DFT results

rev-vdW-DF2 predicts that CCHNH on the mixed cobalt/silicon-terminated CoSi2 (110) surface has an internal N-H bond length of the adsorbate of 1.03 Å.